Simulation summary

(10-10) cleavage with Sn replacing Al atoms at the fracture plane in AlN (P63mc) (B4 structure, planar density of tin atoms 1.62/nm², equivalent to 1 in 4 primitive cells of the plane, zero net cell charge, atomic layers 1.79 Å apart at the cleavage plane, each half ending in Al and N) was studied in r²SCAN, where its ideal work of separation (rigid, fully separated) equals 5.224 J/m2.
Within transition-state theory on r2SCAN+rVV10, the reaction O-H* + AlEt3 → O-AlEt2* + C2H6 (first ligand exchange) on hydroxylated monoclinic HfO2(001), with 7.6 bridging OH per nm² (1.06 nm² cell) (remark: this method missed its lab check on barriers) is found to have a log10 surface reaction rate constant (s⁻¹, from the adsorbed state, 100 °C) of 9.7, a log10 surface reaction rate constant (s⁻¹, from the adsorbed state, 200 °C) of 10.4, a log10 surface reaction rate constant (s⁻¹, from the adsorbed state, 300 °C) of 10.8 and a log10 surface reaction rate constant (s⁻¹, from the adsorbed state, 400 °C) of 11.1.
Hf substituting for Si near the interface of orthorhombic-phase Hf0.5Zr0.5O2(100) on amorphous SiO2 (at a depth of 2.1 Å in amorphous SiO2 from interface 2, 4-fold coordinated by O) was studied in HSE (remark: one site in one model; includes a wider rearrangement of the stack; involves a charge at which the stack's own anions bond to each other; not converged with the cell's size; its depth differs with its charge; this method missed its lab check; includes rebonding), where its configuration-coordinate difference ΔQ between the +4 and +2 charge states equals 16.4 amu^½ Å.
HCHO on Ru(0001) precovered with 1.3 ethylbenzene molecules per nm² (1.59 nm² cell, PhEt: ethylbenzene) was studied in rev-vdW-DF2, where its sum of net atomic Bader charges over the adsorbate equals -0.64 e, its change in work function due to adsorption equals 0.02 eV and its top harmonic vibrational frequency of the adsorbed species equals 2442 cm⁻¹.
(01-12) cleavage with Ca replacing Al atoms at the fracture plane in Al2O3 (R-3c) (corundum-type structure, 2.05 Ca per nm² or 1 per 2 primitive cells of the plane, neutral cell, cut between atomic planes 1.35 Å apart, with O outermost on both sides) was studied in r²SCAN, where its largest local moment μ_max for a cleavage gap opened by 0.25 Å without relaxation equals 0.41 μ_B, its largest local moment μ_max for a cleavage gap opened by 0.4 Å without relaxation equals 0.40 μ_B, its largest local moment μ_max for a cleavage gap opened by 0.45 Å without relaxation equals 0.39 μ_B, its largest local moment μ_max for a cleavage gap opened by 0.65 Å without relaxation equals 0.38 μ_B, its largest local moment μ_max for a cleavage gap opened by 0.9 Å without relaxation equals 0.36 μ_B and its largest local moment μ_max for a cleavage gap opened by 1.4 Å without relaxation equals 0.33 μ_B.
The reaction Si-CH3 + H2S → Si-SH + CH4 of one molecule with one Si-CH3 bond in amorphous organosilicate dielectric (SiCOH) averaging 0.33 methyl groups per silicon atom (simulated as Si30C10O55H30) (one bond chosen for a low TS, 1.84 Å long, coordination 3 O + 1 C at the attacked Si and 3 H + 1 Si at the leaving C, angles to the bond at that C 111°, 111°, 111°) was studied in r2SCAN+rVV10 (remark: the glass is a bond-switching model), where its zero-point energy correction to the pre-reaction complex energy (relative to the free gas and the empty glass) equals 0.05 eV, its ZPE correction to the barrier measured from the separated reactants (free gas and empty glass) equals 0.01 eV and its ΔZPE of reaction (free gas + empty glass → reacted glass + gas-phase by-product) equals 0.07 eV.
Within r2SCAN+rVV10, the band of the bend of OH bonded to Hf and Si (mixed with the Si-O stretch of OH bonded to Si; bend of OH bonded to Si; 2 modes per cell) at the reacting site before the step Hf-O-H* + Ti(OMe)4 → Hf-O-Ti(OMe)3* + MeOH (earlier: HfCl4 binds at O-H and loses Cl as HCl, then H2O replaces the grafted group's Cl with OH, releasing HCl (three times)) on α-cristobalite SiO2(101) with 4.9 single silanols per nm² (1.6 nm² cell) is found to have a relative weight of the specified vibration in the band of 36 %.
an added Ag atom in a-LaAlO3 (EF at midgap) was studied in PBEsol on r2SCAN geometries (remark: not checked against measurements; a learned potential made the glass), where its energetically favored charge state equals 1 e.
Within binary-encounter-Bethe (BEB) theory on G0W0 levels//ωB97X-D3(BJ), gaseous VPhCl3 (name: trichloro(phenyl)vanadium) (remark: not checked against measurements) is found to have a total ionisation cross section σ_ion for 70 eV electrons of 27.4 Å², a total ionisation cross section σ_ion for 100 eV electrons of 26.6 Å², a total ionisation cross section σ_ion for 200 eV electrons of 21.0 Å², a total ionisation cross section σ_ion for 500 eV electrons of 12.2 Å² and a total ionisation cross section σ_ion for 1000 eV electrons of 7.41 Å².
Within transition-state theory on r2SCAN+rVV10 with PBEsol's prefactor, an adsorbed Cr monomer at a type-B step (triangular microfacet) on Pd(111) (remark: this method missed its lab check on barriers; the adatom is metastable, as it's lower once it enters or rearranges the surface; the slab's magnetism may be an artefact; only a scale, as the barrier is under 3 kT) is found to have a terrace hopping rate per path at 25 °C of 2.2e+11 s⁻¹, a terrace hopping rate per path at 100 °C of 3.5e+11 s⁻¹, a terrace hopping rate per path at 250 °C of 6e+11 s⁻¹ and a terrace hopping rate per path at 400 °C of 8e+11 s⁻¹.
Within HSE, an O vacancy holding one H (charge 0; as H on metal; the missing O was bonded to 2 In and 1 Zn; nearest metals In at 2.0 Å, In at 2.0 Å, Zn at 2.2 Å, Ga at 2.9 Å and Ga at 3.0 Å) in amorphous InGaZnO4 (a-InGaZnO4) (remark: not checked against measurements; a learned potential made the glass; it may ionize in a larger cell) is found to have an energy relative to the average of the two neighboring charge states (positive if this form is never stable) of 0.68 eV.
Within r²SCAN, an O atom (bonded to 1 In and 2 Ga; 1.95 Å from the defect) at interstitial H (charge +1; as a hydroxyl; nearest metals Ga at 2.4 Å, Ga at 2.6 Å, Ga at 2.9 Å, Ga at 2.9 Å and In at 3.1 Å) in amorphous indium-gallium oxide (1:5 In:Ga) (remark: not checked against measurements; a learned potential made the glass; includes a lasting rearrangement of the glass; without the cell's charged background, about 0.2 eV higher per unit of positive charge; with the core hole its sign may differ) is found to have an initial-state O 1s core-level binding energy shift relative to the O average in the defect-free film of -0.10 eV and a change in the atom's initial-state O 1s binding energy on introducing the defect of 0.14 eV.
A W atom (bonded to 5 Cl, and to 2 Mo of the surface) of intact adsorbed WCl5 on pristine molybdenum (110) substrate (at a coverage of 0.89/nm²) was studied in RPBE ΔSCF on r2SCAN+rVV10 geometries (remark: not checked against measurements; at best metastable, as a reacted form is lower; less sure for a transition metal in a compound), where its shift in W 4f7/2 core ionisation energy (binding energy plus adsorbate-free surface work function) relative to tungsten attached to 6 F in WF6 gas equals -9.08 eV.
A Cl atom (bonded to Si) of intact adsorbed SiCl4 on pristine tungsten (110) substrate (at a coverage of 0.88/nm²) was studied in r2SCAN+rVV10 (remark: at best metastable, as a reacted form is lower), where its bond distance R(Cl–Si) equals 2.02 Å and its height along the surface normal, measured from the adsorbate-free slab's topmost heavy atom equals 5.5 Å.
Ir migration by the vacancy mechanism in Nb2N (P-31m) (on Nb's site, paired with a vacancy of Nb) was studied in r²SCAN, where its Q_Bader(Ir), lowest-energy state equals -0.48 e, its m_Ir, lowest-energy state equals 0 μ_B, its relaxation volume in the lowest-energy state equals -6.4 Å^3 and its closest Ir-N contact in the lowest-energy structure equals 2.07 Å.
Cu_La in A-type La2O3 (charge 0, atom: O with 1 Cu at 1.90 Å and 5 La at 2.67 to 3.25 Å, 1.9 Å from the defect) was studied in r2SCAN ΔSCF (remark: such values missed their lab check), where its ΔEB(O 1s) relative to the same site in the perfect lattice equals 0.63 eV, its O 1s core-level binding energy shift relative to the average over O sites in the perfect crystal equals 0.37 eV, its initial-state term of ΔEB(O 1s) (defective minus perfect crystal, same site) equals 0.94 eV and its screening contribution to the O 1s binding-energy shift with respect to the corresponding site in the pristine crystal equals -0.31 eV.
Within RPBE//rev-vdW-DF2, the reaction Rh(hfac)(CO)2* → Rh(CO)2* + hfac* on Rh(111) precovered with 2.5 I per nm² (1.57 nm² cell, hfac: hexafluoroacetylacetonate) (remark: the barrier may be too high, as the path starts above the reactants' lowest state; the clean surface's cell may differ in width) is found to have a change in transition-state energy from the clean surface, with both energies relative to the gas of 0.41 eV.
Mo_Si in 3C-SiC (3C, charge +1, S = 1/2, approx. D2d symmetry) was studied in PBEsol on HSE06 geometries, where its sum of C atomic spin populations equals 0.14 electrons, its sum of Mo atomic spin populations equals 0.70 electrons and its sum of Si atomic spin populations equals 0.16 electrons.
An ordered monolayer of the sulfonic acid C12H26O3S (R-SO3H → RSO3* + ½ H2, R = dodecyl) on pristine (111) facet of Au (coverage 3.92 molecules nm⁻², 2 per surface cell) was studied in optB88-vdW on rev-vdW-DF2 geometries (remark: not checked against measurements; noisy by about 0.05 eV; without the herringbone reconstruction), where its Φ_bare equals 5.51 eV.
Within DD-RSH-CAM, Sr_Zr in orthorhombic PbZrO3 (remark: a further charge may be stable) is found to have a max. stable charge state q of 0.00 e and a lower limit of the stable charge states of -2 e.
Within LAK with a full core hole on r2SCAN geometries, an O atom (of a hydroxyl; neighbours In at 2.09 Å (which has 6 O), In at 2.19 Å (5 O); H at 0.976 Å; 0.98 Å from the defect) at interstitial H (charge +1; as a hydroxyl; nearest metals Zn at 2.5 Å, In at 2.6 Å, In at 2.6 Å, In at 3.3 Å and Zn at 3.4 Å) in amorphous phase of In-Ga-Zn-O with 4:1:1 cation stoichiometry (remark: such values missed their lab check; a learned potential made the glass) is found to have a shift in the O K-edge absorption threshold with respect to the same atom without the defect of 1.97 eV and a shift in the center of gravity of the O K-edge absorption relative to the same atom without the defect of 0.86 eV.
The substitutional Ru-Ti pair (both on Cu sites) in Cu (Fm-3m) (supercell of 108 sites, pair distance 2.34 Å, ideal sites 2.53 Å apart, 4 shared host neighbours) was studied in r²SCAN, where its minimum Ti-Cu distance equals 2.58 Å and its Ti off-site displacement equals 0.11 Å.
Within LC-ωPBE-D3(BJ)/SMD//B3LYP-D4, the aqueous cleavage of the Al-N bond of Al(OH)2(H2O)-NHAl(OH)2(H2O) (a cluster model of AlN) by NH2OH (by its O) (with 3 extra explicit water molecules and 1 M etchant, route where the new group first attaches to the metal) (remark: this method missed its lab check; includes the metal's uptake of water; the metal may hold too few waters; forms with a further bridge, which can be much lower, were left out) is found to have a relative Gibbs energy of the pre-reactive complex (25 °C, separated reactants as zero) of -23.3 kJ mol⁻¹, a G_rel of the 1st TS (forming Al–O bond, 25 °C, zero at separated reactants) of 18.8 kJ mol⁻¹ and a Gibbs energy ΔG of the post-reactive complex relative to the reactants at infinite separation (25 °C) of -59.9 kJ mol⁻¹.
the reaction AlCpCl2* → AlCl2* + (Cp)* on Al-terminated NiAl(100) was studied in optB88-vdW//rev-vdW-DF2 (remark: this method puts whole depositions too far uphill; an adsorbate's ring lies on the surface, and has nearly left its metal), where its ΔE_rxn (species adsorbed separately) equals -0.36 eV.
Within r²SCAN, the (41-53) TB in WC-type TaN (remark: not checked against measurements; a lower structure may exist; the cut leaves faces that lie above the crystal's plain ones) is found to have a work of separation per unit area of 3.94 J/m2.
an N dangling bond (backed by two Si) near the interface of Si3N4 on the polar faces of GaN (interface 2 between GaN (N face, (000-1)) and amorphous Si3N4, 4.6 Å into the Si3N4) was studied in HISS (remark: one site in one model; the defect moves or rebonds away from this site; the same calculation in HSE06 missed its lab check), where its E(+1/0) − EV, with EV of GaN equals 1.10 eV.
Within r2SCAN on r2SCAN+rVV10 geometries, one Kr atom in non-crystalline GeS2 (at the minimum-energy site of one simulation cell, centre 3.35 Å from the closest atom of the guest-free glass, closest contact Kr···S = 3.43 Å) (remark: not checked against measurements; a learned potential made the glass) is found to have a solution energy E_sol (gas-phase reference, negative = bound) of 0.05 eV.
A Zn atom (bonded to 4 O; 3.41 Å from the defect) at interstitial H (charge +1; as a hydroxyl; nearest metals Ga at 2.5 Å, Zn at 2.5 Å, Zn at 2.8 Å, Ga at 3.0 Å and Zn at 3.3 Å) in amorphous Ga-Zn oxide (Ga:Zn = 1:2) was studied in r²SCAN (remark: not checked against measurements; a learned potential made the glass; includes a lasting rearrangement of the glass; without the cell's charged background, about 0.2 eV higher per unit of positive charge; with the core hole its sign may differ), where its initial-state Zn 1s core-level binding energy shift relative to the Zn average in the defect-free film equals 0.24 eV and its change in the atom's initial-state Zn 1s binding energy on introducing the defect equals 0.14 eV.
W on Ge's site in rutile GeO2 (P42/mnm) (net spin 1 μB at charge +1 and 2 μB at charge 0) was studied in HISS (remark: this method missed its lab check), where its transition level ε(0/+1) measured from the VBM equals 3.85 eV and its donor ionization energy (0/+1) equals 1.19 eV.
interstitial O near the interface of SiO2 on the polar faces of Al0.25Ga0.75N (0.4 Å into the amorphous SiO2 from interface 2, the N face, (000-1), of Al0.25Ga0.75N against SiO2, bonded to 1 N + 1 Si at charge +1, bonded to 1 Al + 1 Ga + 1 Si at charge -2, Fermi level at the VBM of Al0.25Ga0.75N, against O2 molecules) was studied in r²SCAN (remark: one site in one model; not converged with the cell's size; not checked against measurements), where its defect formation energy in charge state -2 equals 4.80 eV.
Within RPBE on r2SCAN geometries, Ir_Ta in Ta5N6 (P63/mcm) (energetically preferred site among the inequivalent ones) (remark: not checked against measurements) is found to have a solution energy of Ir relative to bulk Ir and bulk Ta of 4.32 eV.
N on Si's site with added H near the interface of nitrided SiO2 on 4H-SiC(11-20) (interface 1, 2.3 Å inside the 4H-SiC) was studied in r²SCAN (remark: one site in one model; includes a wider rearrangement of the stack; the passivant doesn't stay bonded at the defect; not checked against measurements), where its binding energy with respect to atomic H (positive = exothermic binding), q = 0 → 0 equals 3.18 eV, its H binding energy relative to the gas-phase atom (positive when bound, EF midway between the VBM and CBM of 4H-SiC) equals 3.12 eV and its H removal energy referenced to the free atom at EF = Ev + Eg of 4H-SiC (positive if bound) equals 3.18 eV.